First-principles data

cubic La4MgNi (space group F-43m, #216), (210) surface, nonmagnetic calculation by r2SCAN → surface energy γ 0.88 J/m2
rhombohedral Cu27Mn4Ta (space group R3m, #160) by r2SCAN → ρ 9.16 g/cm3, E_hull (compound itself excluded from the hull) 101 meV atom⁻¹, cohesive energy 3.86 eV per atom, total DOS at the Fermi energy 0.49 per eV per atom
orthorhombic AsSSi (space group Pnna, #52) by HSE06+D3 → net magnetization 0.00 μB per atom
monoclinic Al2Te5 (space group C2/c, #15) by r2SCAN+rVV10 → net magnetization 0.00 μB per atom